| formula | symmetry | functional | mean Li–neighbor distance (14 nearest neighbors) [angstrom] |
|---|---|---|---|
| FeNi2LiAl2 | Pm | PBE | 2.684 |